Compound & Space group & System & Method & Remark & Result \\
\hline
PdCoO2 delafossite & - & Nb at the Co position, x_Nb = 25% & r²SCAN & doubtful: the average over energy may be far from the value at the Fermi level itself, and can even change the other way & mean density of states in a window of roughly ±0.4 eV centred on E_F 0.330 states/eV per atom \\
Ag1 Al2 Au2 Cu1 In2 Te8 & C2 & - & r2SCAN+D3(BJ) & - & volume 30.5 Å³/atom \\
Cd5 S1 Te6 Zn2 & P1 & neutral Cd vacancy defect (site 4 of 5), 28-site supercell & SG4 & - & theoretical largest gap near E_F 0.764 eV; theoretical electronic gap between occupied and empty levels 0.000 eV \\
Hf4 Nb1 Zn5 (101) & P4/mmm & 9.8 Å thick film & HSE & doubtful: it includes the strain energy of another functional's geometry & γ_surf 1.99 J m-2 \\
Ba1 Cu4 O6 Sr3 & P1 & - & GGA-PBEsol & - & enthalpy of mixing ΔH_mix from the C2/m end members Ba2Cu2O3 and Sr2Cu2O3 4.062 meV/atom \\
Sr4CaS5 & I4/mmm & - & HSE & - & theoretical largest gap near E_F 3.437 eV; theoretical electronic gap between occupied and empty levels 3.437 eV \\
Ruddlesden-Popper K3Ni2F7 & - & Ba at the K position (9-fold site), 1 of 6 replaced & r2SCAN+rVV10 & not the ground state & substitution energy -1.03 eV \\
Be1 Te8 Zn7 & Amm2 & Sb at the Te position (site 3 of 4), x_Sb = 12.5% & HSE & - & theoretical largest gap near E_F 1.835 eV; theoretical electronic gap between occupied and empty levels 0.000 eV \\